Calculated properties

Calculations on Pd₂SrP₄ in I4/mmm with PET-OMat-S (machine-learned potential) yield a Voigt–Reuss–Hill shear modulus of 36.59 GPa, a Young's modulus (Voigt–Reuss–Hill average) of 97.05 GPa, a second-order elastic constant C11 of 159.2 GPa, a second-order elastic constant C12 of 49.78 GPa, a second-order elastic constant C13 of 70.80 GPa and a second-order elastic constant C33 of 136.3 GPa. Calculations on B₅N₂P₂As in I-4m2 with DFT-PBEsol yield a Voigt–Reuss–Hill shear modulus of 178.4 GPa, a Young's modulus (Voigt–Reuss–Hill average) of 414.9 GPa, a second-order elastic constant C11 of 446.7 GPa, a second-order elastic constant C12 of 47.87 GPa, a second-order elastic constant C13 of 106.7 GPa and a second-order elastic constant C33 of 431.5 GPa. Calculations on HfRuGa5 in P4/mmm with PET-OMat-S (machine-learned potential) yield a Voigt–Reuss–Hill shear modulus of 45.89 GPa, a Young's modulus (Voigt–Reuss–Hill average) of 120.6 GPa, a second-order elastic constant C11 of 174.4 GPa, a second-order elastic constant C12 of 50.37 GPa, a second-order elastic constant C13 of 89.01 GPa and a second-order elastic constant C33 of 173.7 GPa. Calculations on Ag₂MgSiS₄ in P-42m with PET-OMAD-S (machine-learned potential) yield a Voigt–Reuss–Hill shear modulus of 19.43 GPa, a Young's modulus (Voigt–Reuss–Hill average) of 52.95 GPa, a second-order elastic constant C11 of 82.71 GPa, a second-order elastic constant C12 of 55.97 GPa, a second-order elastic constant C13 of 54.64 GPa and a second-order elastic constant C33 of 81.90 GPa. Calculations on Bi₂BaO₆ in P-31m with PET-OMat-S (machine-learned potential) yield a Voigt–Reuss–Hill shear modulus of 27.65 GPa, a Young's modulus (Voigt–Reuss–Hill average) of 72.69 GPa, a second-order elastic constant C11 of 139.3 GPa, a second-order elastic constant C12 of 72.99 GPa, a second-order elastic constant C13 of 37.13 GPa and a second-order elastic constant C33 of 69.84 GPa. Calculations on Nb₅Ge in Cmmm with PET-OMat-S (machine-learned potential) yield a Voigt–Reuss–Hill shear modulus of 52.23 GPa, a Young's modulus (Voigt–Reuss–Hill average) of 141.9 GPa, a Hill-averaged Poisson ratio of 0.359, a polycrystalline P-wave velocity of 5.324 km/s, a polycrystalline shear wave velocity of 2.499 km/s and a Debye temperature ΘD from the average sound velocity of 320.9 K. With MACE-MPA-0 (machine-learned potential), we obtain for MoTaCN in Pmn2₁ a Voigt–Reuss–Hill shear modulus of 111.3 GPa, a Young's modulus (Voigt–Reuss–Hill average) of 286.3 GPa, a Hill-averaged Poisson ratio of 0.286, a polycrystalline P-wave velocity of 5.617 km/s, a polycrystalline shear wave velocity of 3.076 km/s and a Debye temperature ΘD from the average sound velocity of 463.6 K. With PET-OMat-S (machine-learned potential), we obtain for Pt₂Co₃Rh in P2/m a Voigt–Reuss–Hill shear modulus of 101.5 GPa, a Young's modulus (Voigt–Reuss–Hill average) of 230.7 GPa, a Hill-averaged Poisson ratio of 0.136, a polycrystalline P-wave velocity of 4.137 km/s, a polycrystalline shear wave velocity of 2.685 km/s and a Debye temperature ΘD from the average sound velocity of 371.4 K. Calculations on HfPSe in Immm with PET-OMat-S (machine-learned potential) yield a Voigt–Reuss–Hill shear modulus of 62.85 GPa, a Young's modulus (Voigt–Reuss–Hill average) of 157.2 GPa, a Hill-averaged Poisson ratio of 0.250, a polycrystalline P-wave velocity of 4.749 km/s, a polycrystalline shear wave velocity of 2.741 km/s and a Debye temperature ΘD from the average sound velocity of 339.0 K. Calculations on Ca6SiGeO2 in Imm2 with DFT-PBEsol yield a Voigt–Reuss–Hill shear modulus of 28.93 GPa, a Young's modulus (Voigt–Reuss–Hill average) of 75.35 GPa, a max. Γ phonon freq. (computed cell) of 384.0 cm^-1, a ΔH_mix relative to Ca₃SiO (Imma) and Ca₃GeO (Imma) of 0.060 meV atom⁻¹, a Hill-averaged Poisson ratio of 0.302 and a polycrystalline P-wave velocity of 5.784 km/s. Calculations on AgSr₂Sb in R-3m with MACE-MPA-0 (machine-learned potential) yield a Voigt–Reuss–Hill shear modulus of 15.92 GPa, a Young's modulus (Voigt–Reuss–Hill average) of 39.98 GPa, a Hill-averaged Poisson ratio of 0.256, a polycrystalline P-wave velocity of 3.036 km/s, a polycrystalline shear wave velocity of 1.740 km/s and a Debye temperature ΘD from the average sound velocity of 181.3 K. With DFT-PBEsol, we obtain for antiperovskite Rb3AuO in Pm-3m a Voigt–Reuss–Hill shear modulus of 10.07 GPa, a Young's modulus (Voigt–Reuss–Hill average) of 25.42 GPa, a second-order elastic constant C11 of 38.92 GPa, a second-order elastic constant C12 of 7.30 GPa, a second-order elastic constant C44 of 7.38 GPa and a Hill-averaged Poisson ratio of 0.263.